First-principles data

According to DFT (LDA), a neutral In interstitial in InAlO3 (P63/mmc) (30-atom cell) (remark: doubtful: the moment doesn't fit the electron count, so bands are partly filled on this k-mesh) has a net spin moment of the cell of 0.875 μB and a largest spin moment on one atom of 0.179 μB. According to DFT-PBEsol, B2 AlPt (Pm-3m, cubic) has a density of states within about 0.2 eV of the Fermi level of 0.335 states/eV per atom. According to DFT-PBEsol, H2Cd2O2BrCl (11-20) (P3m1, trigonal) (5.5 Å film) has an electron affinity of 4.23 eV. According to DFT-r2SCAN, SnGe (P6_3mc, hexagonal) has a volume of 28.7 Å³/atom. At the WC level, AgPb (110) (Pm-3m, cubic) (7.8 Å film) shows a density of states within about 0.2 eV of the Fermi level of 0.503 states/eV per atom. In the lab, Si3N4 (phase not stated) shows a mean surface energy of 1.8 J/m² (clean powder surface). At the WC level, the (0001) surface of beta-Si3N4 (P63/m) (4.4 Å film) shows a surface energy of 3.14 J/m2. According to DFT-r2SCAN, Ag2BrCl (P-4m2, tetragonal) has a mean electronic relative permittivity of 3.763 and a long-wavelength refractive index (mean over directions) of 1.940. According to DFT-r2SCAN, FePtNi2 (Cmmm, orthorhombic) (remark: doubtful: it includes the strain energy of another functional's geometry) has a formation energy of -0.14 eV/atom. According to DFT-PBEsol, a two-dimensional structure of Sn2GeSi3P6 (remark: doubtful) has an electron affinity of 4.26 eV. At the DFT-r2SCAN level, beta-diniobium nitride shows a density of states within about 0.4 eV of the Fermi level of 0.383 states/eV per atom. At the DFT-PBEsol level, the (110) surface of B2 IrAl (Pm-3m) (6.3 Å film) shows a mean distance to the nearest neighbour of 2.556 Å, a distance between the film's outermost nuclei of 4.407 Å and a shortest distance between two atoms of 2.516 Å. At the MACE-MPA-0 (machine-learned potential) level, NbCoPb (110) (F-43m, cubic) (6.3 Å film) shows a surface energy of 1.47 J/m2.